compound & space group & case & theory & work function [eV] \\
\hline
ScCuIn & P-62m & (10-10) surface, 6.3 Å film & HISS & 3.9 \\
UIr3 & Pm-3m & (111) surface, 6.9 Å film & LDA+SOC & 4.6 \\